Simulation summary

crystal & system & functional & remark & ¹⁷O C_Q [MHz] \\
\hline
amorphous InGaZnO4 of low density (5.53 g/cm³) & O atom (bonded to 1 In and 2 Zn; 3.07 Å from the defect) at interstitial H (charge -1; as H on metal; nearest metals Zn at 1.6 Å, Zn at 2.0 Å, Zn at 2.6 Å, Ga at 3.1 Å and Ga at 3.2 Å) & LAK on r²SCAN geometries & such values missed their lab check; a learned potential made the glass; usually not the lowest form at this charge & 4.55 \\